DFT results

| Formula | Space group | Method | Remark | Result |
|---|---|---|---|---|
| Cs3ScF6 | P21/c | DFT-r2SCAN | - | E_form -3.55 eV atom⁻¹ |
| PdSb2O6 | P-31m | DFT-r2SCAN | - | maximum spin moment within an atomic sphere 1.37 μ_B |
| Cs2AgCl5 | I4mm | r2SCAN+rVV10 shifted to the HSE06 gap | - | n⊥c (λ = 589 nm) 0.30; refractive index along the c axis at 589 nm 0.35 |
| Sr2Au3Sb | Fmmm | DFT-r2SCAN | - | g(EF) 0.33 per eV per atom |
| Sr2Au2Ga3 | C2/m | DFT-r2SCAN | - | density of states at the Fermi level with spin-orbit coupling 0.32 per eV per atom |
| ErNiGa | Pnma | DFT-r2SCAN | metallic, and in good metals electrons carry most of the heat | electronic thermal conductivity κe at 300 K estimated using the Wiedemann-Franz law 17 W/(m·K); Pugh's ratio B/G 3.36; longitudinal sound velocity 3.92 km s⁻¹; sound velocity vT (shear mode) 1.81 km s⁻¹; mean sound velocity vm 2.04 km s⁻¹; θD 235 K; minimal lattice thermal conductivity (k_min) 0.63 W/(m·K) |
| Bi3MoO7 | C2 | r2SCAN+U | - | number of 2p electrons per oxygen atom in filled states 4.9; VBM-referenced center of mass of the occupied O 2p partial DOS -3.62 eV |
| Y4RhSeS2 | P2/m | DFT-r2SCAN | - | atomic volume 22.7 Å³/atom |